Simulation summary

1. Sr4AuAg3 [Pmm2]: r²SCAN+rVV10 mean density of states in a window of roughly ±0.2 eV centred on EF 0.597 states/eV per atom
2. MoPtAl [Cmmm]: HISS+SOC (remark: doubtful: it relaxed to a cell whose proportions differ from the given one's by over 8%) mean density of states in a window of roughly ±0.2 eV centred on EF 0.212 states/eV per atom
3. Ca3TaO6 [C2/m]: PBEsol mean density of states in a window of roughly ±0.2 eV centred on EF 0.989 states/eV per atom
4. Fe3CoN4 [P-43m], under biaxial strain of +1.5% in the (001) plane: LAK mean density of states in a window of roughly ±0.2 eV centred on EF 0.382 states/eV per atom